r2SCAN+rVV10 gives CaSr2Br6 (calcium strontium bromide) in R-3m, #166 an energy of formation of -2.54 eV/atom.
PET-OMat-S (machine-learned potential) predicts that AgAlTe2 (silver aluminum ditelluride) in Pmn21, #31 has an energy of formation of -0.30 eV/atom.